First-principles data

- cubic ruthenium [Fm-3m], V_Ru at the coherent (111) twin interface: r²SCAN (remark: not checked against measurements; the reference site may not be converged) segregation energy (on the site nearest the fault plane, negative if bound) -0.083 eV, segregation energy (on the lowest site near the fault, negative if bound) -0.144 eV
- As in place of one Co atom 0.1 Å below the Co/Si-terminated CoSi(100) surface: r2SCAN+rVV10 on rescaled rev-vdW-DF2 geometries (remark: the same calculation in rev-vdW-DF2 missed its lab check on pure metals; the slab may have a lower magnetic state; metastable, as the impurity lies lower away from the site) segregation energy (from the like site 4.3 Å deep, negative if this site is favored) -4.52 eV
- hexagonal silicon carbide [P63mc], sulfur substituting for silicon at a (0001) quadruple Shockley-type stacking fault, (4,4) in Zhdanov notation,, 4H polytype, Zhdanov notation read towards the Si face, charge state 0: PBEsol on rescaled r2SCAN geometries (VASP) (remark: not checked against measurements; a lower structure may be missing) segregation energy (on the site nearest the fault plane, negative if bound, from the bulk's cubic site) 0.005 eV, segregation energy (on the lowest site near the fault, negative if bound, from the bulk's cubic site) -0.128 eV
- cubic copper [Fm-3m], substitutional W on the Cu site at the (111) extrinsic stacking fault: RPBE on r2SCAN geometries (remark: not checked against measurements) segregation energy (on the site nearest the fault plane, negative if bound) 0.003 eV, segregation energy (on the lowest site near the fault, negative if bound) -0.005 eV